Simulation summary

GeNi₄Si₃ (R3, #146), -1.5% (0001) biaxial strain
functional: GGA-PBEsol
lattice parameter along the a axis: 6.268 Å
lattice parameter c: 8.032 Å
crystallographic density Dx: 7.140 g cm⁻³
nearest-neighbor distance averaged over all atoms: 2.347 Å
minimum first-shell coordination distance d_min of Si: 2.324 Å
longest Si–neighbour distance in the first coordination sphere: 2.865 Å

BrCs₂H (P4/mmm, #123)
functional: GGA-PBE
formation enthalpy: -0.95 eV/atom

barium tin titanium oxide (Ba₃Sn₂TiO₉) (P4/mmm, #123)
functional: GGA-PBEsol
electron effective mass: 0.25 m_e

calcium zirconium titanium oxide (Ca₂ZrTiO₆) (P4/mmm, #123), same cell size and shape as Pb₂ZrTiO₆
functional: GGA-PBEsol
calculated electronic band gap: 2.30 eV